compound  symmetry  case  functional  remark  ionisation energy [eV]  experiment
(100) RbAuSe surface  Cmcm  6.8 Å film  GGA-PBEsol  -  4.53  -
(100) RaAg2SnSe4 surface  I222  10.5 Å film  HISS  doubtful: the cells may differ in a second way, such as a distortion that only some of them made, so their differences needn't come from the stated change  6.05  -
IrPS3Se  C2/m  freestanding sheet, 1 layer  TASK  -  5.87  -
lutetium sesquitelluride (Lu2Te3)  R-3  (11-20)-oriented surface, 14.6 Å film  GGA-PBEsol  -  5.50  -
molybdenum(IV) telluride (MoTe2)  P-6m2  freestanding sheet, 4 layers  HSE  -  5.12  MoTe2 (P63/mmc): ionisation energy = 4.9 eV ((0001) face, photoemission)
InGaPSb  Pmm2  (100) surface, 18.9 Å film  rev-vdW-DF2  -  4.48  -
CaAuAs  P63mc  (11-20) surface, 4.4 Å film  HSE  -  4.35  -
(010) MgSbSe2I surface  C2/m  6.1 Å film  GGA-PBEsol  -  5.38  -
(100) Cd5STe4 surface  Imm2  9.0 Å film  r²SCAN  -  5.69  -
(10-10) Al3AsSb2 surface  P6_3mc  3.7 Å film  rSCAN  -  5.41  -
(110) InBN2 surface  I-42d  6.3 Å film  r²SCAN  -  4.95  -
Ga5P2As2Sb  C2  (100) surface, 13.4 Å film  HISS  -  5.24  -